DFT results

crystal, space group, system, experiment, method, remark, result
MoZnO4, I41/a, -, "MoZnO4 (wolframite, P2/c): band gap = 3.22 eV", r2SCAN, -, calculated smallest direct gap 2.283 eV
HgSe, Pnma, -, "HgSe (tiemannite, F-43m): density = 8.239 g/cm³ (X-ray)", r²SCAN+D3(BJ), -, unit cell dimension a 8.407 angstrom; unit-cell parameter b 4.162 angstrom; lattice parameter c 6.321 angstrom; density 8.395 g cm⁻³; average nearest-neighbour interatomic distance 2.567 angstrom; average nearest-neighbor distance around Se (CN = 3) 2.610 angstrom
PbS2, Pnnm, -, -, HSE06, -, calculated smallest direct gap 1.656 eV
Ge5Sn, I-4m2, -, -, TASK, doubtful: the gap is so narrow that the bands may be crossed or inverted, calculated smallest direct gap 0.117 eV
Cd3HgZn2Te6, Cm, "+3% biaxial strain in the (100) plane, other dimensions held", -, Stillinger-Weber (force field), -, E_strain 17.74 meV per atom; half-trace of the in-plane stress tensor (compression negative) 2.831 GPa
Ti6O, P-31m, +2% biaxial strain in the (11-20) plane, -, SevenNet-l3i5 (machine-learned potential), -, E_strain 7.065 meV per atom; half-trace of the in-plane stress tensor (compression negative) 3.581 GPa
wurtzite GaP, -, -, "GaP (zincblende, F-43m): static permittivity = 11.1 (300 K)", PBEsol+D4, -, static k value 12.1
AgZn2GaSe4, I-42m, -2.4% uniaxial strain along [110], -, PET-OMat-S+D3(BJ) (machine-learned potential), without LO-TO splitting, highest optical phonon frequency at Γ 252 cm^-1
InCu4La, F-43m, -2% biaxial strain in the (001) plane, -, HSE06, -, volume per atom 16.8 Å^3/atom
Zn2NH, R-3m, -, -, RPA@r²SCAN, -, E_f 0.29 eV/atom
PbGe2Si2, Imm2, on the lattice of SnGe2Si2, -, PET-OMAD-S (machine-learned potential), without LO-TO splitting, highest optical phonon frequency at Γ 460 cm^-1
CdZnSr2C4N8, Amm2, -, -, r2SCAN, -, electron effective mass m* 0.85 m₀
ordered Mg0.5Zn0.5Te, P-4m2, +1.2% uniaxial strain along [001], -, rSCAN, -, calculated smallest direct gap 2.044 eV
Co5Ta, Cmmm, on the lattice of TaRh5, -, r²SCAN+rVV10, -, magnetic moment per atom 1.28 μB/atom
CaIrAl3, I4mm, -, -, PET-OMat-S (machine-learned potential), -, volume per atom 19.9 Å^3/atom
Au2Pd3Ba, P6/mmm, -, -, PBEsol, -, elastic stiffness c33 227.7 GPa; elastic stiffness c44 50.47 GPa; direction-averaged Drude plasma frequency 3.799 eV; Drude plasma frequency for light polarized in the basal plane 3.118 eV; free-carrier plasma energy in the c direction 4.885 eV; ρ × λ (directional average) 17.80 10⁻¹⁶ Ω m²
B3 BeTe, -, -, -, PBEsol, -, volume per atom 22.1 Å^3/atom
ordered Rb1.5K0.5Po, P-4m2, -, -, HLE17, doubtful, mh* (harmonic average over directions) 3.262 m₀
V2BC, Amm2, on the lattice of Ti2BC, -, HSE06, without LO-TO splitting, highest optical phonon frequency at Γ 640 cm^-1
Cu2SrSiSe4, I-42m, on the lattice of CaCu2SiSe4, -, HSE06, -, calculated band gap 2.34 eV
PtV2S2Se4, P3m1, -, -, r²SCAN+rVV10, -, E_f -0.74 eV/atom
rock-salt TiC, Fm-3m, -, -, SCAN, -, D(E) averaged from about 0.4 eV below to about 0.4 eV above EF 0.141 states/eV per atom
Cd3HgS3Te, Pmm2, -, -, r2SCAN, -, unit cell dimension a 4.302 angstrom; unit-cell parameter b 4.307 angstrom; lattice parameter c 11.98 angstrom; density 5.699 g cm⁻³; average nearest-neighbour interatomic distance 2.595 angstrom
AgVZr, P4/nmm, -, -, PBEsol, -, room-temperature resistivity 38.4 uOhm cm